Simulation summary

We ran DFT-r2SCAN on Ca$_3$Sc$_4$O$_8$ (C2/m) and found that its density is 3.92 g/cm³, its energy above competing phases is 62 meV/atom, its cohesive energy is 6.39 eV/atom and its states at Fermi level is 0.21 per eV per atom.
We ran DFT-r2SCAN on ThCuPSe (P3m1) and found that its density is 7.22 g/cm³, its energy above competing phases is 107 meV/atom and its cohesive energy is 5.16 eV/atom.
When Cd5OS4 (I-4m2) is calculated with r2SCAN+rVV10, the density is 5.14 g/cm³, the energy above competing phases is 53 meV/atom and the cohesive energy is 3.02 eV/atom.
We ran DFT-r2SCAN on B$_6$C (R$\bar{3}$m) and found that its density is 2.36 g/cm³, its energy above competing phases is 54 meV/atom, its cohesive energy is 6.41 eV/atom and its states at Fermi level is 0.08 per eV per atom.
We ran DFT-r2SCAN on NaAlSi$_3$As$_2$ (R3m) and found that its density is 2.95 g/cm³, its energy above competing phases is 62 meV/atom and its cohesive energy is 3.78 eV/atom.
We ran DFT-r2SCAN on LaCI (C2/m) and found that its density is 5.20 g/cm³, its cohesive energy is 5.37 eV/atom and its states at Fermi level is 0.32 per eV per atom.
We ran r2SCAN+U on Mg$_6$NiO$_8$ (Fm$\bar{3}$m) and found that its density is 3.82 g/cm³ and its energy above competing phases is -15 meV/atom.
When stishovite (SiO$_2$) (P4$_2$/mnm) is calculated with DFT-r2SCAN, the density is 4.27 g/cm³, the energy above competing phases is 143 meV/atom and the cohesive energy is 6.33 eV/atom. Measurements on it find a density of 4.28 g/cm³ (stishovite, 298 K, crystallographic) and a cohesive energy of 1809.7 kJ/mol (stishovite, 298 K, enthalpy of atomisation from thermochemical data).
We ran DFT-r2SCAN on MgTa$_4$O$_{11}$ (C2) and found that its density is 8.18 g/cm³, its energy above competing phases is 20 meV/atom and its cohesive energy is 7.15 eV/atom.
We ran DFT-r2SCAN on Zn$_5$As$_2$S$_{10}$ (C222) and found that its density is 3.60 g/cm³, its energy above competing phases is 103 meV/atom and its cohesive energy is 3.03 eV/atom.
When Cs2HgZn2SnTe6 (C2/c) is calculated with r2SCAN+rVV10, the density is 5.45 g/cm³, the energy above competing phases is 7 meV/atom and the cohesive energy is 2.67 eV/atom.
When La$_3$MgBi$_5$ (P6$_3$/mcm) is calculated with DFT-r2SCAN, the density is 8.91 g/cm³, the cohesive energy is 3.64 eV/atom and the states at Fermi level is 0.598 per eV per atom.